DFT results

| compound | symmetry | functional | result |
|---|---|---|---|
| Sr2SnS3 | Immm, No. 71 | r²SCAN+rVV10 | energy above hull (E_hull) 53 meV per atom; cohesive energy 4.55 eV per atom; calculated density 4.09 g/cm^3; E_form (SOC) -1.780 eV per atom |
| TiPd4Zn3 | Pmma, No. 51 | r2SCAN | mean Bader effective charge QB of Ti 1.53 e; mean Bader effective charge QB of Pd -0.67 e; mean Bader effective charge QB of Zn 0.39 e |